Within rev-vdW-DF2, WMo$_2$S$_3$Se$_3$ in Cm (remark: doubtful: it includes the strain energy of another functional's geometry) is found to have a formation energy of -0.83 eV per atom.
Within DFT-PBEsol, LaCuO3 in R-3c is found to have a formation energy of -2.10 eV per atom.
Hf$_5$Mn$_4$Ru in P4/mmm was studied in MACE-MPA-0 (machine-learned potential), where its formation energy equals -0.31 eV per atom.
Ti2NbSnS8 in P2/m was studied in optB88-vdW (remark: doubtful: it includes the strain energy of another functional's geometry), where its formation energy equals -1.17 eV per atom.
W2S3Se in P3m1 was studied in r2SCAN+D3(BJ), where its formation energy equals -0.87 eV per atom.
KHg$_2$PSe$_4$ in I222 was studied in WC (remark: doubtful: it includes the strain energy of another functional's geometry), where its formation energy equals -0.33 eV per atom.
YCuO$_3$ in R-3c was studied in r2SCAN+rVV10 (remark: doubtful: it includes the strain energy of another functional's geometry), where its formation energy equals -2.32 eV per atom.
Within DFT-PBEsol, CsCdCoH6 in P312 is found to have a formation energy of -0.14 eV per atom.
ordered Sn$_{0.5}$Ge$_{0.5}$Se in P2$_1$/c was studied in rMS-RPBEl (remark: doubtful: it includes the strain energy of another functional's geometry), where its formation energy equals -0.22 eV per atom.
Hf3PdCoAgAl3 in P-6 was studied in PET-OMat-S (machine-learned potential), where its formation energy equals -0.50 eV per atom.
Within BLYP, VMn in Imma (remark: doubtful: it includes the strain energy of another functional's geometry) is found to have a formation energy of -0.17 eV per atom.
Ti$_3$TeSe in Cmcm was studied in DFT (LDA) (remark: doubtful: it includes the strain energy of another functional's geometry), where its formation energy equals -0.77 eV per atom.
Within DFT-r2SCAN, ZnAuAg3 in Cm is found to have a formation energy of -0.05 eV per atom.
ZrRuCoAl in F-43m was studied in TM, where its formation energy equals -0.61 eV per atom.
Within DFT-r2SCAN, SnHgZn$_2$S$_4$ in I-42m is found to have a formation energy of -0.51 eV per atom.
NaBaCoH$_6$ in F-43m was studied in rSCAN (remark: doubtful: it includes the strain energy of another functional's geometry), where its formation energy equals -0.46 eV per atom.